With rVV10, we obtain for a two-dimensional crystal of NpSeO$_5$ (space group P2$_1$/m) (1 layer thick) a formation energy per atom of -2.0 eV per atom.

Calculations on ZrNb$_2$N (space group P4/nmm) with r2SCAN yield a formation energy per atom of -0.9 eV per atom.

Calculations on Ni$_2$GaGe$_2$ (space group Pmmn) with SevenNet-l3i5 (machine-learned potential) yield a formation energy per atom of -0.2 eV per atom.

Calculations on Sn$_2$TiS$_4$TeSe (space group Cm) with vdW-DF-C09 yield a formation energy per atom of -0.7 eV per atom.

Calculations on Fe$_3$Co$_2$ (space group I4/mmm) with MACE-MPA-0 (machine-learned potential) yield a formation energy per atom of 0.0 eV per atom.

With WC, we obtain for PdAsS (space group P213) (remark: doubtful: it includes the strain energy of another functional's geometry) a formation energy per atom of -0.4 eV per atom.

Calculations on a two-dimensional crystal of Zr$_2$TaS$_6$ (space group C2/m) (1 layer thick) with HSE06+D3(BJ) (remark: doubtful: it includes the strain energy of another functional's geometry) yield a formation energy per atom of -1.5 eV per atom.

With AM05, we obtain for GeGaF$_5$ (space group C2/c) (remark: doubtful: it includes the strain energy of another functional's geometry) a formation energy per atom of -2.5 eV per atom.

With HSE06, we obtain for Ti$_3$Ir$_2$Zn$_3$ (space group P$\bar{6}$2m) (remark: doubtful: it includes the strain energy of another functional's geometry) a formation energy per atom of -0.6 eV per atom.

With r2SCAN, we obtain for Hf3Zr2MnGaSb2 (space group Amm2) a formation energy per atom of -0.5 eV per atom.

With OFR2, we obtain for Ta$_6$MnFeIr$_8$ (space group Immm) (remark: doubtful: it includes the strain energy of another functional's geometry) a formation energy per atom of -0.5 eV per atom.

Calculations on Nb$_2$V$_2$B$_3$ (space group C2/m) with r2SCAN yield a formation energy per atom of -0.4 eV per atom.

Calculations on CaZnSbH (space group R3m) with HSE06 (remark: doubtful: it includes the strain energy of another functional's geometry) yield a formation energy per atom of -0.6 eV per atom.

With r2SCAN, we obtain for ScMoO2 (space group R-3m) a formation energy per atom of -2.3 eV per atom.

Calculations on Mg$_6$Si$_2$N (space group Fm$\bar{3}$m) with LDA (remark: doubtful: it includes the strain energy of another functional's geometry) yield a formation energy per atom of -0.3 eV per atom.

Calculations on Ta4VS8 (space group Cm) with PET-OMat-S (machine-learned potential) yield a formation energy per atom of -1.0 eV per atom.